DFT results

SiC (P3m1) was studied in DFT-PBEsol, where its density equals 3.222 g/cm³, its mean distance to the nearest neighbour equals 1.885 Å, its lattice constant a equals 3.078 Å, its lattice constant c equals 12.59 Å and its shortest distance from Si to another atom equals 1.884 Å. Experiment gives SiC (α, P63mc) a density of 3.2 g/cm³ (ceramic, sintered).